crystal; case; theory; remark; initial-state contribution to the Zn 1s binding energy shift from the average over Zn atoms in the defect-free film [eV]; Zn 1s binding energy shift in the initial-state approximation, relative to the same atom without the defect [eV]
amorphous ternary oxide containing indium and zinc in a mole ratio of 1 to 2; "Zn atom (bonded to 4 O; 3.31 Å from the defect) at an O vacancy (charge 0; the missing O was bonded to 1 In and 3 Zn; nearest metals Zn at 1.7 Å, Zn at 1.8 Å, In at 2.2 Å, Zn at 2.7 Å and In at 3.0 Å)"; r²SCAN; "not checked against measurements; a learned potential made the glass; it may ionize in a larger cell; includes a lasting rearrangement of the glass; with the core hole its sign may differ"; -0.11; -0.18
amorphous ternary oxide containing gallium and zinc in a mole ratio of 1 to 5; "Zn atom (bonded to 4 O; 3.49 Å from the defect) at interstitial H (charge -1; as H on metal; nearest metals Zn at 1.6 Å, Zn at 1.8 Å, Zn at 3.1 Å, Zn at 3.2 Å and Ga at 3.3 Å)"; r²SCAN; "not checked against measurements; a learned potential made the glass; usually not the lowest form at this charge; without the cell's charged background, about 0.2 eV higher per unit of positive charge; with the core hole its sign may differ"; -0.48; -0.02
amorphous ternary oxide containing gallium and zinc in a mole ratio of 2 to 1; "Zn atom (bonded to 4 O; 2.59 Å from the defect) at an O vacancy holding one H (charge +1; as H on metal; the missing O was bonded to 2 Ga and 2 Zn; nearest metals Ga at 1.7 Å, Ga at 2.2 Å, Zn at 2.5 Å, Zn at 2.5 Å and Zn at 2.9 Å)"; r²SCAN; "not checked against measurements; a learned potential made the glass; without the cell's charged background, about 0.2 eV higher per unit of positive charge; with the core hole its sign may differ"; 0.13; 0.17
amorphous In-Zn oxide (In:Zn = 1:5); "Zn atom (bonded to 3 O and 1 H; to 4 O without the defect; 1.72 Å from the defect) at interstitial H (charge -1; as H on metal; nearest metals Zn at 1.7 Å, Zn at 1.7 Å, Zn at 2.1 Å, Zn at 2.6 Å and In at 3.1 Å)"; r²SCAN; "not checked against measurements; a learned potential made the glass; usually not the lowest form at this charge; without the cell's charged background, about 0.2 eV higher per unit of positive charge; with the core hole its sign may differ"; 0.34; 0.06
amorphous ternary oxide containing gallium and zinc in a mole ratio of 1 to 1; "Zn atom (bonded to 4 O; 3.61 Å from the defect) at an O vacancy (charge +2; the missing O was bonded to 3 Ga; nearest metals Ga at 1.8 Å, Ga at 1.8 Å, Ga at 2.3 Å, Zn at 3.3 Å and Zn at 3.4 Å)"; r²SCAN; "not checked against measurements; a learned potential made the glass; includes a lasting rearrangement of the glass; without the cell's charged background, about 0.2 eV higher per unit of positive charge; with the core hole its sign may differ"; 0.17; 0.16
a-InGaZnO (In:Ga:Zn = 1:1:4); "Zn atom (bonded to 4 O; 3.14 Å from the defect) at interstitial H (charge -1; as a hydroxyl; nearest metals Zn at 2.5 Å, Zn at 2.7 Å, Zn at 2.8 Å, Zn at 2.8 Å and Ga at 3.0 Å)"; r²SCAN; "not checked against measurements; a learned potential made the glass; metals trap two of the electrons, and in HSE06 such forms are almost never as stable as charge +1; without the cell's charged background, about 0.2 eV higher per unit of positive charge; with the core hole its sign may differ"; -0.03; 0.01
amorphous Ga-Zn oxide (Ga:Zn = 1:2); "Zn atom (bonded to 4 O; 3.74 Å from the defect) at an O vacancy (charge +2; the missing O was bonded to 3 Zn; nearest metals Zn at 1.8 Å, Zn at 1.9 Å, Ga at 3.0 Å, Ga at 3.1 Å and Ga at 3.2 Å)"; r²SCAN; "not checked against measurements; a learned potential made the glass; includes a lasting rearrangement of the glass; without the cell's charged background, about 0.2 eV higher per unit of positive charge; with the core hole its sign may differ"; 0.79; 0.80
amorphous In-Zn oxide (In:Zn = 1:1); "Zn atom (bonded to 5 O; 3.51 Å from the defect) at interstitial H (charge -1; as a hydroxyl; nearest metals Zn at 2.5 Å, Zn at 2.7 Å, In at 2.8 Å, In at 2.8 Å and In at 3.0 Å)"; r²SCAN; "not checked against measurements; a learned potential made the glass; it may ionize in a larger cell; metals trap two of the electrons, and in HSE06 such forms are almost never as stable as charge +1; without the cell's charged background, about 0.2 eV higher per unit of positive charge; with the core hole its sign may differ"; -0.19; -0.11
amorphous In-Ga-Zn oxide (In:Ga:Zn = 5:1:6); "Zn atom (bonded to 4 O; 3.75 Å from the defect) at an O vacancy with one H 2.7 Å away (charge -1; as H on metal; the missing O was bonded to 2 In and 2 Zn; the metals nearest to the vacant site are In at 1.7 Å, Zn at 1.9 Å, In at 2.0 Å, Zn at 2.7 Å and Ga at 3.6 Å)"; r²SCAN; "not checked against measurements; a learned potential made the glass; it may ionize in a larger cell; metals trap two of the electrons, and in HSE06 such forms are almost never as stable as charge +1; without the cell's charged background, about 0.2 eV higher per unit of positive charge; with the core hole its sign may differ"; 0.10; -0.03
amorphous ternary oxide containing indium and zinc in a mole ratio of 1 to 3; "Zn atom (bonded to 4 O; 2.51 Å from the defect) at interstitial H (charge +1; as a hydroxyl; nearest metals Zn at 2.3 Å, Zn at 2.4 Å, Zn at 2.5 Å, Zn at 2.8 Å and In at 3.3 Å)"; r²SCAN; "not checked against measurements; a learned potential made the glass; includes a lasting rearrangement of the glass; without the cell's charged background, about 0.2 eV higher per unit of positive charge; with the core hole its sign may differ"; -0.54; 0.02